Simulation summary

We ran r2SCAN meta-GGA on triclinic CaBi7Ti6O24 (P1) and found that its magnetic moment per atom is 0.03 μB per atom. When triclinic C14H10CdN6S2 (P-1) is calculated with r²SCAN+rVV10 shifted to the HSE06 gap, the refractive index at 589 nm for light polarized at 30° to b is 1.75, the principal index of refraction at λ = 589 nm with vibration direction 9° from c is 1.89 and the refractive index at 589 nm for light polarized at 23° to a is 2.58. When monoclinic EuPdAt4O12 (C2) is calculated with r2SCAN meta-GGA, the 5d-projected electron count per Eu site in the occupied bands is 0.8, the occupied Eu 5d band centre relative to EF is -5.57 eV, the 4f-projected electron count per Eu site in the occupied bands is 6.6, the occupied Eu 4f band centre relative to EF is -0.40 eV, the 4d-projected electron count per Pd site in the occupied bands is 8.5 and the occupied Pd 4d band centre relative to EF is -3.40 eV. We ran r2SCAN meta-GGA on cubic ThAl2 (Fd-3m) and found that its 6d-projected local density of states at the Fermi level per eV per thorium atom is 1.26, its 5f-projected local density of states at the Fermi level per eV per thorium atom is 0.51 and its 3p-projected local density of states at the Fermi level per eV per aluminum atom is 0.26.